The (100) surface of HfZrZn4 (Immm) (4.3 Å film) was studied in HSE06, where its work function Φ equals 4.16 eV. A neutral Te monovacancy (V_{Te}) (site 2 of 2) in hexagonal TiTe2 (P6_3mc) (24-atom host supercell) was studied in rVV10, where its mean density of states in a window of roughly ±0.4 eV centred on EF equals 0.768 states/eV per atom. Within r²SCAN, the monoclinic Ir2Sr2Si(100) surface (C2/c) (film thickness 9.6 Å) is found to have a nearest-neighbor distance averaged over all atoms of 2.593 Å, an extent of the slab's atomic coordinates along the surface normal of 8.691 Å and a minimum atomic pair distance r_min of 2.351 Å. A neutral Se monovacancy (V_{Se}) (site 1 of 5) in monoclinic Pt2TaSSe5 (Cm) (pure-element reservoirs, 36-atom supercell) was studied in rVV10 (remark: doubtful: a reported test of magnetic order or of stability may not show what is said of it), where its defect formation energy equals 0.33 eV. Within PBEsol, the tetragonal Zn4Ag3Co(110) surface (P4/mmm) (film thickness 4.0 Å) is found to have a work function Φ of 4.35 eV. Within HISS, monoclinic Al2GaPSb2 (Cm) is found to have a calculated widest gap in the density of states around EF of 1.718 eV and a calculated energy gap between occupied and unoccupied states of 1.718 eV. A neutral S interstitial (S_{i}) in tetragonal Pd5ScS (P4/mmm) (28-atom host supercell) was studied in PBEsol, where its mean density of states in a window of roughly ±0.4 eV centred on EF equals 0.418 states/eV per atom. Rb at the Cs position (Rb_{Cs}) in tetragonal PtCs2F4Cl2 (I4/mmm) (substitution level 1/8) was studied in LDA (remark: doubtful: it includes the strain energy of another functional's geometry), where its substitutional energy equals 0.15 eV.